Simulation summary

Task: estimate the anisotropic Eliashberg theory in r2SCAN result for CaAg2 [Imma].
Answer: superconducting temperature by anisotropic Eliashberg theory in r2SCAN, with any correction for spin-orbit coupling 0.0 K